Simulation summary

Compound  Space group  System  Method  Remark  Result
hafnium tritelluride (HfTe3)  P21/m  -  r2SCAN+D4  -  net magnetization 0.00 μ_B/atom
HgBi2O4  C2/m  -  r2SCAN  -  E_form -1.02 eV atom⁻¹
Ga2Fe6B  P4/mmm  -  r2SCAN  -  highest magnetic moment on any atom 2.75 Bohr magnetons; volume magnetization μ_0M 1.56 T; magnitude of the spin polarization at the Fermi level 41 %; energy change from FM to the most stable non-FM ordering 50.6 meV per magnetic atom
Sn4RhBa(201)  Pmma  -  r2SCAN  -  γ_surf 0.34 J m⁻²
Y6C2N  C2/m  -  r2SCAN  -  net magnetization 0.11 μ_B/atom
MgSnN2  Pna21  -  HSE06 with spin-orbit coupling where it matters, over all directions  -  effective mass of electrons 0.21 m₀
RbSrCO3F  P-6m2  -  HSE06  -  calculated electronic band gap 5.98 eV
Sc2GeS4  Pnma  -  HSE06  -  volume per atom 20.9 Å3/atom
SnGa3Ni12  P4/mmm  -  r2SCAN  -  ρ 9.35 g/cm3; formation energy ΔE_cp relative to the most competing phases 8 meV/atom; energy of cohesion 4.46 eV atom⁻¹; D(E_F) 0.56 per eV per atom
Ga9Ru3Zr2  Cmcm  -  r2SCAN  -  E_form -0.51 eV atom⁻¹
SnBa4As4  P42/nmc  -  r2SCAN+rVV10  -  ρ 5.10 g/cm3; formation energy ΔE_cp relative to the most competing phases 24 meV/atom; energy of cohesion 3.92 eV atom⁻¹
Ni6O7  R-3  -  r2SCAN  the magnetic order is undecided  highest magnetic moment on any atom 1.58 Bohr magnetons; volume magnetization μ_0M 0.19 T; magnitude of the spin polarization at the Fermi level 93 %; energy change from FM to the most stable non-FM ordering -42 meV per magnetic atom
tilasite (CaMgAsO4F)  -  temperature: 300  Boltzmann equation in the hybrid HSE06  -  average lattice thermal conductivity at 300 K from the Boltzmann transport equation (HSE06) 2.08 W/(m·K); LTC in the most thermally resistive direction at 300 K from the phonon Boltzmann equation at the HSE06 level 1.88 W/(m·K); ratio of κ_L along the most conductive direction to that along the least conductive at 300 K (Boltzmann transport, HSE06) 1.26; average phonon linewidth-to-frequency ratio at 300 K from the Boltzmann transport equation with HSE06 4.41 %; coherence (tunnelling) conductivity normalised to total κ_L at 300 K (HSE06 + BTE) 27.05 %
RhHfSi  Pnma  -  Eliashberg theory (on r2SCAN's linear response, with PBEsol's spin-orbit correction)  -  intrinsic coherence length ξ_0 (r²SCAN, SOC-corrected where applicable) 46 nm; product λ⟨ω²⟩ of EPC constant and mean square phonon frequency in r2SCAN, with any SOC correction 322 meV²; electron-phonon-coupling-weighted log-average phonon energy 16.1 meV
Ga3Co4Ta(114)  I4/mmm  -  r2SCAN  -  γ_surf 2.04 J m⁻²
Fe7Zr2  C2/m  j: 1.1, double counting: fixed, bands: r2scan, kelvin: 600  r2SCAN+DMFT at 600 K with J = 1.1 eV and a fixed double counting, paramagnetic, with an assumed rate for phonons  -  ρ (paramagnetic, DMFT, T = 600 K) 117 uOhm cm; S(600 K) from paramagnetic DMFT -5 uV/K